1. La6Bi3As2Te (#12): r²SCAN+rVV10 electronic density of states N(E_F) with SO coupling 0.25 per eV per atom